Simulation summary

Calculations on a (100) thin film of Ga$_2$AuPdCa (thickness ≈ 8 Å, indices referred to the ordered cell) with hybrid DFT (HSE06) (remark: doubtful) yield an electronic density of states near the Fermi level (within about 0.2 eV) of 0.506 states/eV per atom.

With DFT (LDA), we obtain for orthorhombic SnPb$_3$SSe$_3$ (Pmm2, No. 25) a calculated HOMO-LUMO gap of 0.061 eV.

With mBEEF, we obtain for the (110) facet of monoclinic NiMoB$_2$ (P2$_1$/m, No. 11) (thickness t = 11.6 Å) a vacuum work function of 4.86 eV.

With DFT (PBEsol), we obtain for Cr substituting for V (site 2 of 3) in V5Mn6Ga (C2/m) (1 in 10) (remark: doubtful: it relaxed to a cell whose proportions differ from the given one's by over 8%) a ΔE$_{sub}$ of 0.56 eV.

Calculations on a (010) thin film of Al$_2$GaN$_3$ (roughly 14 Å in thickness, a {110} face of the cubic parent, outermost aluminum substituted with boron) with DFT (PBEsol) yield a mean distance to the closest neighbouring atom of 1.811 angstrom, a geometric thickness (center to center of the outermost atoms) of 12.11 angstrom and a distance from a substituent to the closest unsubstituted atom of the slab of 1.511 angstrom.

With HSEsol+SOC, we obtain for the (110) facet of cubic AlTl$_2$NaF$_6$ (Fm$\bar{3}$m, No. 225) (thickness t = 8.8 Å) an EA of 2.64 eV.

Calculations on Ag on the Ti site (Ag$_{Ti}$) in orthorhombic Al$_2$Ti (Cmmm, No. 65) (doped with 8.33% silver) with DFT (PBEsol) yield an electronic density of states near the Fermi level (within about 0.4 eV) of 0.494 states/eV per atom.

With DFT (LDA), we obtain for orthorhombic BiIn$_2$Se$_4$ (Imma, No. 74) an electronic density of states near the Fermi level (within about 0.4 eV) of 0.254 states/eV per atom.